Computed values

| Crystal | Space group | System | measured | Method | Remark | Result |
|---|---|---|---|---|---|---|
| rock-salt zirconium nitride | - | - | a = 4.6 Å (fcc), density 7.1 g/cm³ | r2SCAN | - | lattice constant a 4.586 Å; density 7.247 g/cm³; mean distance to the nearest neighbour 2.293 Å; shortest distance between two atoms 2.293 Å |
| Ag3NO3Se | R3c, rhombohedral | Bi substitutional on Se, 1 in 4 | - | HSE06 | doubtful | computed widest gap near the Fermi level 0.945 eV |